Simulation summary

α-Ga2O3 (R-3c) with 1.04 % of the O atoms substituted by Cl, i.e. 6.5×10²⁰ Cl per cm³, periodic neutral impurities, r2SCAN lattice of the undoped host by DFT-r2SCAN (remark: the same calculation in HSE06 missed its lab check) → relative shift in the optical (conductivity) effective mass caused by the spin–orbit interaction (undoped host, rigid-band model, matched electron concentration) 0.0 %
GaSb (F-43m) with a substitutional beryllium concentration of 1.1×10²¹ cm⁻³ (6.25% of the gallium sublattice), r2SCAN+rVV10-optimized lattice of the undoped material, ordered uncharged dopants by DFT-r2SCAN (remark: the same calculation in HSE06 missed its lab check) → relative change in the optical effective mass due to spin-orbit coupling for the undoped host at the same hole density in the rigid-band approximation 29 %
CdTe (space group F-43m) doped with 4.5×10²⁰ cm⁻³ Na occupying 3.12% of the Cd sublattice, r2SCAN+rVV10-optimized lattice of the undoped material, ordered uncharged dopants by DFT-r2SCAN (remark: the same calculation in HSE06 missed its lab check) → relative change in the optical effective mass due to spin-orbit coupling for the undoped host at the same hole density in the rigid-band approximation 8 %
InSb (space group F-43m) doped with 9.0×10²⁰ cm⁻³ Si occupying 6.25% of the Sb sublattice, r2SCAN+rVV10-optimized lattice of the undoped material, ordered uncharged dopants by DFT-r2SCAN (remark: the same calculation in HSE06 missed its lab check) → relative change in the optical effective mass due to spin-orbit coupling for the undoped host at the same hole density in the rigid-band approximation 28 %